Formula & System & Theory & IAO charge on Pt [e] & Intrinsic atomic orbital charge on the benzotriazole ligand [e] & Mean IAO fragment charge per hydroxido ligand [e] & sum of IAO atomic charges over the coordinated water molecule [e] & Most positive H atomic charge (IAO) [e] \\
\hline
[Pt(C6H5N3)(OH)4(H2O)](aq) & octahedral, singlet, ligand bound by 1 ring N, protonated at ring N; ligand, in any protonation state: benzotriazole & ωB97M-V/SMD//B3LYP-D4 with no outer waters & 1.71 & 0.29 & -0.55 & 0.20 & 0.448 \\